Crystal & Symmetry & Method & Result \\
\hline
Ag$_{2}$Ni$_{2}$TeO$_{6}$ & C2/m, No. 12 & r2SCAN+U & theoretical minimum direct band gap 1.21 eV; theoretical band gap with SOC 0.86 eV \\
Li$_{2}$VO(P$_{2}$O$_{7}$) & P2$_{1}$/c, No. 14 & HSE06 & theoretical minimum direct band gap 4.29 eV \\
MgCrO$_{4}$ & C2/m, No. 12 & GW (G0W0 from r2SCAN) & theoretical minimum direct band gap 4.87 eV; Z(VBM) 0.73; quasiparticle weight at the conduction band minimum 0.74 \\
Rb2KNpCl6 & P21/c & HSE06 & theoretical minimum direct band gap 3.83 eV \\
CsK$_{3}$In$_{2}$Cl$_{6}$ & C2/m, No. 12 & HSE06 & theoretical minimum direct band gap 4.28 eV; theoretical band gap with SOC 4.23 eV \\
CsCrVI$_{6}$ & P312, No. 149 & HSE06 & theoretical minimum direct band gap 1.66 eV; theoretical band gap with SOC 1.63 eV \\
Tl$_{2}$CdSiTe$_{4}$ & I$\bar{4}$2m, No. 121 & HSE06 & theoretical minimum direct band gap 1.06 eV; theoretical band gap with SOC 0.83 eV; theoretical smallest direct gap including spin–orbit coupling (SOC) 0.83 eV \\
MnP$_{4}$O$_{12}$ & Pbcn, No. 60 & r2SCAN+U & theoretical minimum direct band gap 1.96 eV \\
Cs$_{2}$Tl$_{2}$SnBr$_{6}$ & C2/m, No. 12 & HSE06 & theoretical minimum direct band gap 3.27 eV; theoretical band gap with SOC 3.00 eV; theoretical smallest direct gap including spin–orbit coupling (SOC) 3.02 eV \\
La3IrO7 & Cmcm & HSE06 & theoretical minimum direct band gap 1.38 eV \\
Cs$_{5}$(AsO$_{4}$)F$_{2}$ & Amm2, No. 38 & HSE06 & theoretical minimum direct band gap 5.00 eV; theoretical band gap with SOC 5.00 eV \\
Ra$_{2}$PbThO$_{6}$ & R$\bar{3}$, No. 148 & HSE06 & theoretical minimum direct band gap 4.26 eV; theoretical band gap with SOC 3.35 eV; theoretical smallest direct gap including spin–orbit coupling (SOC) 4.28 eV \\